r2SCAN+rVV10 run on hexagonal GeSiC₂ (P-6m2, hexagonal), V_C× center (next to 3 Si), 36-atom host supercell finished: total spin moment ms of the cell = 2 μB, largest single-site spin moment (m_max) = 0.115 μB
PBE run on rhombohedral ScGa₂AlO₆ (R3, rhombohedral), V_Ga× center (site 2 of 2), 40-atom host supercell finished: total spin moment ms of the cell = 3 μB, largest single-site spin moment (m_max) = 0.428 μB
LDA run on hexagonal BN (P-6m2, hexagonal), Bᵢ× center, 36-atom simulation cell, -3% equibiaxial strain parallel to (0001) finished: total spin moment ms of the cell = 1 μB, largest single-site spin moment (m_max) = 0.467 μB
PBEsol run on HfZrN2Cl2, Te substituting for Cl (next to 3 Hf and 3 N) in a sheet, 1 in 8 finished: total spin moment ms of the cell = 1 μB, largest single-site spin moment (m_max) = 0.388 μB
rSCAN run on cubic KTaO₃, As_O center, sublattice concentration 1/24 finished: total spin moment ms of the cell = 1 μB, largest single-site spin moment (m_max) = 0.405 μB
PBE run on rhombohedral La₂CaSnO₆ (R-3, rhombohedral), Bi_Sn center, sublattice concentration 1/4 finished: total spin moment ms of the cell = 0.924 μB, largest single-site spin moment (m_max) = 0.180 μB
LDA+U run on Ta2NbVO10 (Pm), N substituting for O (site 9 of 10), 10% N (remark: doubtful) finished: total spin moment ms of the cell = 0.143 μB, largest single-site spin moment (m_max) = 0.074 μB
r2SCAN+D3(BJ) run on trigonal In₃GaSe₃S (P3m1, trigonal), Hg_Ga center, sublattice concentration 1/4 (remark: doubtful: the moment doesn't fit the electron count, so bands are partly filled on this k-mesh) finished: total spin moment ms of the cell = 0.556 μB, largest single-site spin moment (m_max) = 0.036 μB
PBE+D3(BJ) run on orthorhombic CdInGaO₄ (Imma, orthorhombic), V_In× center, 28-atom host supercell finished: total spin moment ms of the cell = 3 μB, largest single-site spin moment (m_max) = 0.451 μB
PBE run on tetragonal WMoO₆ (P4mm, tetragonal), Nb_W center, sublattice concentration 1/4 (remark: doubtful) finished: total spin moment ms of the cell = 0.004 μB, largest single-site spin moment (m_max) = 0.000 μB
HSE06 run on cubic perovskite CaZrO₃, Nb_Zr center, 25% Nb-doped (remark: doubtful) finished: total spin moment ms of the cell = 0.250 μB, largest single-site spin moment (m_max) = 0.159 μB
PBE run on rhombohedral PtCoO₂ (R-3m, rhombohedral), V_Pt× center, 28-atom host supercell (remark: doubtful) finished: total spin moment ms of the cell = 0.617 μB
LDA run on trigonal SiGe (P3m1, trigonal), V_Ge× center, 36-atom host supercell (remark: doubtful) finished: total spin moment ms of the cell = 0.494 μB, largest single-site spin moment (m_max) = 0.083 μB
PBEsol run on NiAs-type TiAs, Cr_Ti center, 1-in-18 doping, with -0.8% equibiaxial strain parallel to (0001) (remark: doubtful) finished: total spin moment ms of the cell = 1.783 μB
LDA (VWN) run on α-BeCl₂, Te_Cl center, 25% Te-doped finished: total spin moment ms of the cell = 1 μB, largest single-site spin moment (m_max) = 0.521 μB
revPBE+D3 run on tetragonal CaCuF₄ (I4/mcm, tetragonal), V_Ca× center, 24-atom host supercell finished: total spin moment ms of the cell = 2 μB, largest single-site spin moment (m_max) = 0.347 μB